Computed values

formula & case & functional & remark & IR intensity per cell summed over both in-plane directions [km/mol] \\
\hline
α-cristobalite SiO2(101) with 4.9 single silanols per nm² & band of the rock of NH2 bonded to Hf (mixed with the Hf-N stretch of NH2 bonded to Hf; 2 modes per cell) at the reacting site after the step O-HfBr3* + NH3 → O-HfBr2(NH2)* + HBr (earlier: HfBr4 binds at O-H and loses Br as HBr), 1.6 nm² cell & GGA-PBEsol & not checked against measurements; another conformer than in r2SCAN+rVV10; the product may have lower forms; less sure, as it couples to atoms that were held; rough, from few k-points & 70 \\